First-principles data

rutile titanium dioxide(101), 12.5 Å thick film by DFT-PBEsol => theoretical E_g^dir 1.875 eV; vs lab value: bulk TiO2 (rutile, P42/mnm): smallest direct gap = 3.2 eV
In3PSb2 (space group Imm2) by DFT-PBEsol => formation energy from the elements -0.11 eV/atom